Calculated properties

With band alignment (HSE06, as a correction to r2SCAN+rVV10), we obtain for the (110) surface of Mg2ZnSeS2 (Cmc21) (against: ZnSe) a ΔE_c relative to ZnSe (HSE06) of 0.68 eV, an E_v(ZnSe) − E_v at the HSE06 level of 0.72 eV and a barrier height min(Φ_e, Φ_h) from ZnSe at the HSE06 level of 0.68 eV.